MoPt2(001) slab (Immm), 8.3-Å-thick slab by MEAM (force field) -> surface energy 2.6 J/m²
Ge3Si2C (P3m1) by DFT-PBEsol -> density of states within about 0.4 eV of the Fermi level 0.102 states/eV per atom
CoRhAl (P3m1), (11-20) surface, 5.4 Å film by AM05 -> calculated band gap 0.0 eV
Ga3Al2As5 (P1), neutral Al vacancy (site 1 of 2), 30-atom cell by DFT-PBEsol -> calculated widest gap near the Fermi level 0.261 eV, calculated gap between filled and empty levels 0.000 eV [experiment: Al0.40Ga0.60As (alloy, F-43m): band gap = 1.92 eV (film, 296 K, band-edge photoluminescence peak energy, composition by AES)]